Simulation summary

Calculations on La₂Hf₂O₇(110) grown on cubic GaN(110) with r²SCAN+rVV10 yield a work of separation of 1.03 J/m², a shortest distance across of 1.89 Å and an interface dipole of -1.10 eV.
With r²SCAN+rVV10, we obtain for Fddd RuAl2(001) on P-3m1 BaMg2Sb2(0001) a work of separation of 1.62 J/m², a shortest distance across of 2.69 Å and an interface dipole of 1.38 eV.
With r²SCAN+rVV10, we obtain for CoSi₂(111) grown on WB(001) a work of separation of 3.55 J/m², a shortest distance across of 2.00 Å and a contact potential of 0.53 eV.
With r²SCAN+rVV10, we obtain for V₃Sb(111) grown on RbTmS₂(0001) (remark: this method failed a lab check: work of separation) a work of separation of 0.29 J/m².